DFT results

HSE06 gives Rh on the Zr site (Rh_Zr) in amorphous ZrO2 (mean over sites) (remark: this method missed its lab check; a learned potential made the glass) a vertical charge transition level above the VBM, charge +1 to 0 of 2.63 eV, a vertical transition level (+1 → 0), depth below the conduction band minimum of 2.58 eV, a vertical charge transition level above the VBM, charge 0 to +1 of 0.34 eV, a vertical transition level (0 → +1), depth below the conduction band minimum of 4.85 eV, a vertical charge transition level above the VBM, charge 0 to -1 of 2.87 eV and a vertical transition level (0 → -1), depth below the conduction band minimum of 2.33 eV.

HSE06 gives N at an interstitial site (N_i) in amorphous SrTiO3 (mean over sites) (remark: this method missed its lab check; a learned potential made the glass) a vertical charge transition level above the VBM, charge -1 to 0 of 1.11 eV, a vertical transition level (-1 → 0), depth below the conduction band minimum of 3.69 eV, a vertical charge transition level above the VBM, charge -2 to -1 of 0.79 eV, a vertical transition level (-2 → -1), depth below the conduction band minimum of 4.02 eV, a vertical charge transition level above the VBM, charge -2 to -3 of 4.12 eV and a vertical transition level (-2 → -3), depth below the conduction band minimum of 0.68 eV.

HSE06 predicts that Ge on Hf's site in amorphous HfSiO4 (mean over sites) (remark: this method missed its lab check; a learned potential made the glass; only 3 of 6 sites gave a value) has a vertical charge transition level above the VBM, charge 0 to -1 of 6.03 eV and a vertical transition level (0 → -1), depth below the conduction band minimum of -0.07 eV.

HSE06 predicts that Y on the Sn site (Y_Sn) in amorphous ZnSnO3 (mean over sites) (remark: this method missed its lab check; a learned potential made the glass) has a vertical charge transition level above the VBM, charge 0 to -1 of 2.52 eV and a vertical transition level (0 → -1), depth below the conduction band minimum of 0.01 eV.